DFT results

When As replacing S (site 4 of 5) in trigonal ordered ZrSnS2.5Se1.5 (No. 156) (1 in 20) is calculated with LDA (remark: doubtful: the moment doesn't fit the electron count, so bands are partly filled on this k-mesh), the net spin magnetization integrated over the cell is 0.556 μ_B and the maximum local spin moment is 0.216 μ_B.
When a neutral Al vacancy (site 6 of 7) in GaAl7P4As4 (P1) (32-atom cell) is calculated with LDA (remark: doubtful: the moment doesn't fit the electron count, so bands are partly filled on this k-mesh), the net spin magnetization integrated over the cell is 1.301 μ_B and the maximum local spin moment is 0.434 μ_B.
When P replacing S (site 3 of 8) in trigonal ordered Mg0.25Hg0.125Zn0.625S (No. 156) (1 in 24) is calculated with rMS-RPBEl (remark: doubtful), the net spin magnetization integrated over the cell is 0.215 μ_B and the maximum local spin moment is 0.046 μ_B.
When Rb substituting for Cs in Cs2MoF6 (P-3m1) (1 in 6) is calculated with r²SCAN, the net spin magnetization integrated over the cell is 6 μ_B and the maximum local spin moment is 1.253 μ_B.